{"formula": "As substituting for Si at the coincidence interface of C54 TiSi2(001) with Ru(0001)", "case": "most stable site, one solute atom per 0.79 nm², matched at 1:3 surface cells, rotated by 29.9°, Ru strained by 2% and 1.4%, with a the shortest axis and c the longest", "xc": "r2SCAN", "remark": "an idealized interface, with no sites tried inside the Ru", "shortest As-Ti distance from the solute [angstrom]": 2.52, "shortest As-Si distance from the solute [angstrom]": 2.58, "net Bader charge of the As solute [e]": -0.96, "Voronoi cell volume of the As solute [Å³]": 14.6}